When Ga4ScAlN6 (space group Cm) is calculated with PBEsol, the computed bandgap energy is 2.4 eV.
We ran r²SCAN on Cu4In3Sn (space group Pmm2) (+1.2% uniaxial strain along [001]) and found that its computed bandgap energy is 0.0 eV.
We ran HSE06@PBE on ordered Ba0.5Sr0.5ZrO3 (space group Imm2) (at 4 GPa) and found that its computed bandgap energy is 5.4 eV.
We ran LDA on Ba2NF (space group P-3m1) and found that its computed bandgap energy is 1.5 eV.
When Al3NPAs (space group P3m1) is calculated with HSE03, the computed bandgap energy is 0.0 eV.
We ran AM05 on Cr2MoO9 (space group P4/mmm) (at 10 GPa) and found that its computed bandgap energy is 0.0 eV.
When ordered PbS0.25Se0.25Te0.5 (space group Pmm2) (+0.8% biaxial strain in the (001) plane) is calculated with HSE06 (remark: doubtful: the step to a band edge, which was taken from another method's bands, may not hold here), the computed bandgap energy is 1.0 eV.
We ran GW (G0W0@PBE) on CdZnF4 (space group Cmmm) (at 9 GPa) and found that its computed bandgap energy is 6.2 eV.
When La3NbO7 (space group Cmcm) (+2% biaxial strain in the (001) plane) is calculated with HSE06, the computed bandgap energy is 4.3 eV. In the lab, unstrained La3NbO7 (phase not stated) shows a band gap of 3.9 eV (powder).
We ran PBE0 on Sc2TaBiO8 (space group I-4) (on the lattice of Sc2TaNbO8) and found that its computed bandgap energy is 3.9 eV.
We ran PBEsol on dolomite (CaMgC2O6) (-1.2% biaxial strain in the (0001) plane) and found that its computed bandgap energy is 5.0 eV.
We ran HSEsol on Li2H6SeSO10 (space group P1) (-0.8% biaxial strain in the (010) plane) and found that its computed bandgap energy is 6.1 eV.